Calculated properties

crystal; space group; theory; remark; result
ordered Ge0.75Si1.25C; Pm, no. 6; MACE-MPA-0 (machine-learned potential); doubtful: it relaxed to a cell whose proportions differ from the given one's by over 8%; "GH 43.59 GPa; isotropic Young's modulus in the Voigt–Reuss–Hill (VRH) scheme 116.8 GPa; Voigt-Reuss-Hill Poisson ratio ν_VRH 0.339; longitudinal wave velocity of the polycrystalline aggregate 6.627 km s⁻¹; polycrystalline transverse sound velocity 3.269 km s⁻¹; Debye temperature ΘD from the average sound velocity 455.7 K"
NiPtCo2; R3m, no. 160; EAM (force field); -; "GH 57.62 GPa; isotropic Young's modulus in the Voigt–Reuss–Hill (VRH) scheme 156.5 GPa; single-crystal elastic constant C11 280.7 GPa; single-crystal elastic constant C12 148.6 GPa; single-crystal elastic constant C13 126.5 GPa; single-crystal elastic constant C33 291.1 GPa"
ordered AlP0.25As0.75; Pmm2, no. 25; PET-OMat-S (machine-learned potential); -; "GH 41.06 GPa; isotropic Young's modulus in the Voigt–Reuss–Hill (VRH) scheme 103.2 GPa; Voigt-Reuss-Hill Poisson ratio ν_VRH 0.257; empirically predicted hardness HV 6.200 GPa; longitudinal wave velocity of the polycrystalline aggregate 6.163 km s⁻¹; polycrystalline transverse sound velocity 3.524 km s⁻¹"
spinel TiS2; -; LDA; -; "GH 36.62 GPa; isotropic Young's modulus in the Voigt–Reuss–Hill (VRH) scheme 91.86 GPa; single-crystal elastic constant C11 98.64 GPa; single-crystal elastic constant C12 44.09 GPa; single-crystal elastic constant C44 44.61 GPa; Voigt-Reuss-Hill Poisson ratio ν_VRH 0.254"
Zn5Mg2S6Se; R3m, no. 160; SevenNet-l3i5 (machine-learned potential); -; "GH 24.34 GPa; isotropic Young's modulus in the Voigt–Reuss–Hill (VRH) scheme 64.71 GPa; single-crystal elastic constant C11 101.7 GPa; single-crystal elastic constant C12 45.85 GPa; single-crystal elastic constant C13 39.97 GPa; single-crystal elastic constant C33 114.2 GPa"
Al2GaIn2P5; Cm, no. 8; PET-MAD-S 1.6 (machine-learned potential); -; "GH 39.67 GPa; isotropic Young's modulus in the Voigt–Reuss–Hill (VRH) scheme 100.7 GPa; Voigt-Reuss-Hill Poisson ratio ν_VRH 0.269; empirically predicted hardness HV 5.991 GPa; longitudinal wave velocity of the polycrystalline aggregate 5.774 km s⁻¹; polycrystalline transverse sound velocity 3.244 km s⁻¹"
Co11Ru; Pmm2, no. 25; MACE-MPA-0 (machine-learned potential); -; "GH 97.53 GPa; isotropic Young's modulus in the Voigt–Reuss–Hill (VRH) scheme 252.4 GPa"
YScAlN3; P3m1; PET-MAD-S 1.6 (machine-learned potential); -; "GH 121.5 GPa; isotropic Young's modulus in the Voigt–Reuss–Hill (VRH) scheme 300.0 GPa; single-crystal elastic constant C11 356.5 GPa; single-crystal elastic constant C12 124.5 GPa; single-crystal elastic constant C13 78.65 GPa; single-crystal elastic constant C33 422.2 GPa"